Crystal & Symmetry & Functional & Remark & Result \\
\hline
RbCrMoF6 & C2/c & r2SCAN+U & - & magnetic moment per atom 0.0 μ_B/atom \\
Th6CoCl15 & Im-3m, no. 229 & r2SCAN+rVV10 & - & shortest Co–Th bond length 2.73 Å; shortest Th–Cl bond length 2.79 Å \\
C12H16Cl2N2Si & P-1, no. 2 & r2SCAN+rVV10 shifted to the HSE06 gap & - & direct-transition absorption onset at α = 1 × 10⁴ cm⁻¹ 4.56 eV; calculated absorption onset relative to the band gap 0.04 eV; direct-transition absorption onset at α = 10 × 10⁴ cm⁻¹ 4.63 eV; direct-transition absorption coefficient α(589 nm) 0.00 per μm; ideal PCE at 0.5 μm absorber thickness (direct transitions only) 0.0 % \\
AuPdNb2 & Cmmm, no. 65 & r2SCAN & metallic, and in good metals electrons carry most of the heat & bulk/shear modulus ratio 2.40; vl 5.06 km/s; sound velocity vT (shear mode) 2.62 km/s; average acoustic velocity 2.93 km/s; Debye temperature θD 342 K; glass limit of κ_lat 0.88 W m⁻¹ K⁻¹ \\
BiBa3KO6 & R-3c, no. 167 & r2SCAN & - & electron effective mass 0.60 m₀ \\
RuMgSr2O6 & R-3, no. 148 & r2SCAN & - & N(EF) 0.37 per eV per atom \\
GaMn4GeC2 & P-6m2, no. 187 & r2SCAN & - & shortest Mn–C bond length 1.97 Å; shortest Mn–Ge bond length 2.55 Å; shortest Mn–Ga bond length 2.66 Å \\
C20H20N2O8 & P-1, no. 2 & r2SCAN+rVV10 & - & hole effective mass along a direction 10° from [111] 20 m₀ \\
Cu4NdP2 & Pnnm, no. 58 & r2SCAN & - & shortest Cu–P bond length 2.29 Å; shortest Cu–Cu bond length 2.38 Å; shortest Nd–P bond length 2.92 Å \\
MoWV2C3 & Cm, no. 8 & r2SCAN & metallic, and in good metals electrons carry most of the heat & bulk/shear modulus ratio 1.56; vl 7.29 km/s; sound velocity vT (shear mode) 4.28 km/s; average acoustic velocity 4.75 km/s; Debye temperature θD 644 K; glass limit of κ_lat 1.8 W m⁻¹ K⁻¹ \\
Pu & P63/mmc & r2SCAN & - & worst-axis ρ0λ 20.6 ×10⁻¹⁶ Ω m² \\
PuY2Na3Te6 & C2/m, no. 12 & r2SCAN+rVV10 & - & me* along a 7.7 m₀; electron effective mass along b 12 m₀ \\